4H-SiC (P6_3mc), Mg_Si–Si_C center, hexagonal (h) Si site and quasicubic (k) C site, spin moment 1 μB (q = +1) and 0 μB (q = 0), metastable at q = 0 | r2SCAN (remark: it has rearranged away from the named sites; one charge is never the lowest (negative U); this method missed its lab check) | (+/0) donor level above the valence band 0.49 eV | (+/0) donor level below the conduction band 2.12 eV
short-circuited RuAl(110)/Hf0.5Zr0.5O2(001)/RuAl(110) capacitor with a ferroelectric Pca2_1 film, 8 cation planes thick, ordered alloy, CsCl-type RuAl strained to fit the film, abrupt single-domain model, polarization counted from cubic fluorite, with 1/2 O removed and 1/2 N added for each outermost cation at its top interface, polarized away from the top interface | PBEsol on r2SCAN+rVV10 geometries (remark: not checked against measurements; includes any change in the interface's reconstruction) | energy change from the stoichiometric interface (relative to O2 and N2 at 0 K, uncorrected) 2.30 eV per O replaced
Sn_3 cluster on TiN(111) with NH at 100% of the next-layer N sites, lowest-energy structure found, unreacted with the surface | PBEsol (remark: the same calculation in r2SCAN+rVV10 missed its lab check; includes a change of depth between the clusters; an idealized termination) | reaction energy for cluster(N) → cluster(N−1) + isolated adatom, all adsorbed -1.01 eV
In vacancy close to the interface between HfO2 and the In-terminated InAs(001) surface, cation-terminated InAs(001)/HfO2, lower face, interface 2, 0.2 Å inside the InAs, 2 As + 3 O site coordination | HSE06 (remark: one site in one model; one charge is only metastable; includes a wider rearrangement of the stack; the carrier is trapped on other atoms nearby; the defect moves or rebonds away from this site; not converged with the cell's size; this method missed its lab check) | Fermi level above the amorphous HfO2 VBM at which charge states 0 and -1 have equal formation energy 1.97 eV | Ec − E(0/-1), amorphous HfO2 3.58 eV